| Formula | System | Method | Remark | Zirconium 3d5/2 core-electron binding energy shift (ΔCEBE) from the same level in the substrate [eV] |
|---|---|---|---|---|
| (001)-oriented monoclinic ZrO2 after surface hydroxylation (7.5 × 10¹⁴ OH/cm² in bridging sites) | surface Zr atom (bonded to 6 O, and to O of the adsorbate; 1.0 Å below the adsorbate-free surface's top heavy atom) beside the adsorbed product of the step O-H* + AlMe2(OiPr) → O-AlMe(OiPr)* + CH4, coverage 0.93 per nm² | HSE06 ΔSCF on r²SCAN+rVV10 geometries | its lab check passed, but had no case like this; the product may have lower forms; less sure for a transition metal in a compound | -0.08 |